DFT results

1. cluster of 5 palladium atoms on hydroxylated monoclinic HfO2(-111) with terminal and bridging OH densities of 2.3 and 2.3 per nm², unreacted with the surface: r²SCAN+rVV10 (remark: this method missed its lab check) energy of the heaped or upright form less the flat-lying form -0.68 eV
2. amorphous In-Ga-Zn-O (In:Ga:Zn = 2:3:1), O atom (bonded to 1 In and 2 Ga; 2.44 Å from the defect) at an O vacancy holding two H (charge 0; as two H on metals; the missing O was bonded to 1 In and 2 Ga; nearest metals In at 1.9 Å, Ga at 2.0 Å, Ga at 2.5 Å, Ga at 3.2 Å and Ga at 3.6 Å): HSE06 on r²SCAN geometries (remark: such values missed their lab check; a learned potential made the glass; includes a lasting rearrangement of the glass) quadrupole coupling C_Q of ¹⁷O 5.04 MHz
3. H absorbed interstitially just under the Si-terminated PtSi(011) surface, axis convention b < a < c, 10.1 H atoms per nm² (8 per cell), most weakly bound atom in the most stable site within the top 2.37 Å below the surface, other atoms of the layer left on the surface: rev-vdW-DF2 (remark: this method missed its lab check on pure metals; reference state: metastable, as a structure with two adatoms bonded lies lower) energy relative to H on the surface 1.15 eV
4. indium gallium oxide (amorphous, 1 In per 1 Ga), O atom (bonded to 2 In and 2 Ga; 2.79 Å from the defect) at interstitial H (charge +1; as a hydroxyl; nearest metals Ga at 2.4 Å, Ga at 2.7 Å, In at 2.8 Å, In at 2.8 Å and In at 2.8 Å): HSE06 on r²SCAN geometries (remark: such values missed their lab check; a learned potential made the glass) quadrupole coupling C_Q of ¹⁷O -3.41 MHz
5. migration of interstitial O along the Σ3 (112) symmetric tilt grain boundary about [1-10] in CsCl-structured RuAl: DFT-r2SCAN (remark: not checked against measurements) segregation energy from the same defect in bulk RuAl (negative if bound) -0.61 eV
6. AlMe2(OiPr) adsorbed on fluorinated rutile SnO2(110), with 4.7 terminal F and 4.7 bridging F per nm², coverage 0.78 per nm², reacted: split into AlC3H7O (on F and O) and C2H6 (unbound), 2 Al-C bonds opened and 1 C-C bond formed: rev-vdW-DF2//r²SCAN+rVV10 (remark: not checked against measurements; electrons probably enter the slab's conduction band, so it's sensitive to the cell and method; depends on the slab's thickness; counts from the monomer, though the vapour can be largely dimers; other products may be lower) reactive adsorption energy from the gas (negative if exothermic) -4.46 eV
7. bare rutile TiO2(110), reaction Ti* + TaF5(g) → [1 Ta in Ti's place, with 1 F adsorbed]* + TiF4(g) at a top Ti atom (originally bonded to 5 O), 1.15 nm² cell: rev-vdW-DF2//r²SCAN+rVV10 (remark: not checked against measurements; sensitive to the slab's thickness) reaction energy of the conversion -0.68 eV
8. interstitially incorporated Mn in amorphous Si3N4, charge state q = 0, lowest-energy site per supercell, averaged over supercells: r²SCAN+rVV10 on r²SCAN geometries (remark: not checked against measurements; a learned potential made the glass; the guest binds to a flaw of the glass in some cells) solution energy (against bulk Mn) -0.01 eV, solution energy (against a free Mn atom) -3.46 eV
9. pristine Mo(110), band of the rock of CH3 bonded to C (mixed with the C-C stretch of CH3 bonded to C; the highest in wavenumber of 8 such; 2 modes per cell) at the reacting site after the step SiH3(NiPr2) → SiH3* + NiPr2*, A_cell = 1.1 nm²: r²SCAN+rVV10 (remark: such values missed their lab check in r2SCAN+rVV10; the product may have lower forms) harmonic wavenumber (intensity-weighted mean) 1182 cm-1, harmonic wavenumber with D in place of H 1047 cm-1
10. rearranged form of amorphous Al2O3 with OH, then modified (added HF: 3.6 per nm²), recoil ejection of AlF from the surface, kick along the outward normal to the group AlF as a whole with ligands that it shared with its neighbours, which has 5 Al-O and 1 F-Al bonds to the surface and whose Al lies 3.63 Å below the highest atom, 1.11 nm² cell at 0 K: DFT-r2SCAN (remark: a learned potential made the glass) mean length of its Al-O bonds to the surface (before the kick) 1.93 Å, length of its F-Al bond to the surface (before the kick) 1.89 Å, Al-F bond length within the group (before the kick) 1.83 Å, total Bader charge of the group (before the kick) 1.63 e, Bader charge of the kicked Al (before the kick) 2.52 e, mean Bader charge of the Al bonded to it (before the kick) 2.52 e
11. bixbyite indium oxide (space group Ia-3, no. 206), As dopant on an O site, total spin moment of 0 μB in the +3 charge state and 1 μB in the +2 charge state, with a metastable structure in the +3 charge state: DFT-r2SCAN (remark: it has rearranged away from the named sites; a lower electronic state was found; one charge is never the lowest (negative U); such values missed their lab check) relaxation energy (charge +3, from the geometry of charge +2) 1.77 eV
12. diffusion of the Si self-interstitial along the coincidence interface of B20 CoSi(001) with bcc Ta(110), matched at 6:15 surface cells, rotated by 1°, Ta strained by 2.7% and -3.2%: DFT-r2SCAN (remark: this method missed its lab check; an idealized interface; the host has moments that may be an artifact; not relaxed in its magnetic state; r2SCAN probably overstates its magnetism; the interface was relaxed in a higher electronic state) migration barrier (along [100]) 1.71 eV, migration barrier (along [010]) 1.71 eV
13. a single Ru adatom at a B step (with a triangular microfacet), with Ni in every third site of its edge, of Ru(0001): r²SCAN+rVV10 (remark: this method missed its lab check on metal adatoms; the program warned about an electronic state; functionals disagree on its spin; the slab's magnetism may be an artefact; the added element's arrangement is assumed) adsorption energy at the step's foot, from the free atom (negative if bound) -5.813 eV
14. the reaction N2H4* → 2 NH2* on Ir(111) precovered with 1.9 (EtCp) per nm², 1.61 nm² cell: harmonic transition-state theory on r²SCAN+rVV10//rev-vdW-DF2 (remark: the same calculation in rev-vdW-DF2 missed its lab check on clean surfaces' barriers) log10 of the forward rate constant in s⁻¹ (200 °C) 8.1, log10 of the forward rate constant in s⁻¹ (300 °C) 8.8, log10 of the forward rate constant in s⁻¹ (400 °C) 9.3, log10 of the backward rate constant in s⁻¹ (300 °C, per site at unit coverages) -0.5
15. antiparallel bilayer of GaSe-type InS in AbbA AccA stacking, registry given bottom first, anions in caps: r²SCAN+rVV10 (remark: not checked against measurements) energy relative to AbbA BaaB stacking 85.47 meV per unit cell, interlayer spacing between the facing atomic planes 3.762 Å
16. splitting of chemisorbed AlHI into adsorbed AlI and a hydrogen adatom on Al-terminated Ni2Al3(10-11): harmonic transition-state theory on RPBE//rev-vdW-DF2 log10 of the forward rate constant in s⁻¹ (200 °C) 9.5, log10 of the forward rate constant in s⁻¹ (300 °C) 10.1, log10 of the forward rate constant in s⁻¹ (400 °C) 10.6, log10 of the backward rate constant in s⁻¹ (300 °C, per site at unit coverages) 7.4